First-principles data

compound; space group; system; functional; result
NbMoSi; P31m; Sb_{Si} defect (9-fold site), 1 of 9 replaced; r2SCAN meta-GGA; "a-axis lattice constant 6.978 angstrom; lattice parameter c 3.348 angstrom; mean distance between the dopant and its 9 nearest neighbours 2.783 angstrom; atomic volume change ΔΩ/Ω_0 2.088 %"
(10-10) Ti3MoAl2 surface; P-3m1; film thickness 15.4 Å; HSE06 hybrid DFT; work function φ 4.02 eV